{"compound": "GaAs", "space_group": "F-43m, No. 216", "system": "Zn interstitial at the perfect screw (0°) dislocation, Burgers vector 1/2⟨110⟩, line along ⟨110⟩, core structure: glide set, reconstructed with a double period, one defect per 16.0 Å of line", "method": "HSE06 on r2SCAN geometries", "remark": "not checked against measurements", "equilibrium charge state q at the dislocation core for EF = E_VBM + Eg/2 [e]": 0.00, "most stable charge state in the bulk with the Fermi level at mid-gap [e]": 2, "(+2/0) transition level above the bulk valence band maximum for the defect in bulk material [eV]": 0.78}
{"compound": "Si", "space_group": "Fd-3m", "system": "Ir on Si's site at the 90° Shockley partial, Burgers vector 1/6⟨112⟩, line along ⟨110⟩, glide plane (111), core structure: glide set, with the single-period reconstruction, one defect per 15.4 Å of line", "method": "HSE06 on r2SCAN geometries", "remark": "not checked against measurements", "equilibrium charge state q at the dislocation core for EF = E_VBM + Eg/2 [e]": -1, "most stable charge state in the bulk with the Fermi level at mid-gap [e]": 1, "charge transition level ε(0/-1) at the dislocation core, relative to the bulk VBM [eV]": 0.38, "(+1/0) transition level above the bulk valence band maximum for the defect in bulk material [eV]": 0.61, "(0/-1) transition level above the bulk valence band maximum for the defect in bulk material [eV]": 0.93}
{"compound": "InP", "space_group": "F-43m, No. 216", "system": "Ga_P at the In core of the 30° Shockley partial dislocation, Burgers vector 1/6⟨112⟩, line along ⟨110⟩, glide plane (111), core structure: glide set, with its core atoms paired along the line, one defect per 16.7 Å of line", "method": "HSE06 on r2SCAN geometries", "remark": "not checked against measurements", "stable q (core site, EF 65% of the way from VBM to CBM) [e]": 0.00, "ground-state charge of the defect in bulk material away from the dislocation, Fermi level 65% of the gap above the valence band edge [e]": -1, "(+1/0) transition level above the bulk valence band maximum for the defect in bulk material [eV]": 0.52, "(0/-1) transition level above the bulk valence band maximum for the defect in bulk material [eV]": 0.77, "(-1/-2) transition level above the bulk valence band maximum for the defect in bulk material [eV]": 1.09}
{"compound": "Pt atom inserted into amorphous HfO2", "system": "EF = Eg/2 above the VBM", "method": "DD-PBE0 on r2SCAN geometries", "remark": "not checked against measurements; a learned potential made the glass", "stable charge state q [e]": 0.00}
{"compound": "SiC", "space_group": "P63mc, No. 186", "system": "W substituting for Si at the Si core of an intrinsic (vacancy-type) Frank partial, 4H polytype, b = 1/4[0001], line direction ⟨11-20⟩, fault plane (0001), lowest-energy core found, one defect every 12.3 Å along the line", "method": "HSE06 on r2SCAN geometries", "remark": "not checked against measurements", "equilibrium charge state q at the dislocation core for EF = E_VBM + Eg/2 [e]": 0.00, "most stable charge state in the bulk with the Fermi level at mid-gap [e]": 1, "charge transition level ε(+2/+1) at the dislocation core, relative to the bulk VBM [eV]": 0.78, "charge transition level ε(+1/0) at the dislocation core, relative to the bulk VBM [eV]": 1.37, "charge transition level ε(0/-1) at the dislocation core, relative to the bulk VBM [eV]": 2.03, "(+2/+1) transition level above the bulk valence band maximum for the defect in bulk material [eV]": 1.03}
{"compound": "La atom inserted into amorphous Y2O3", "system": "EF = Eg/2 above the VBM", "method": "HSE06 on r2SCAN geometries", "remark": "not checked against measurements; a learned potential made the glass; this method may prefer other sites", "stable charge state q [e]": 3}
{"compound": "W atom inserted into amorphous Al3O3N", "system": "EF = Eg/2 above the VBM", "method": "PBEsol on r2SCAN geometries", "remark": "not checked against measurements; a learned potential made the glass; a higher charge may be more stable", "stable charge state q [e]": 3}
{"compound": "an extra In atom in amorphous SiOₓ with x = 1.75", "system": "Fermi level at mid-gap", "method": "r2SCAN", "remark": "not checked against measurements; the glass is a bond-switching model", "stable charge state q [e]": 1}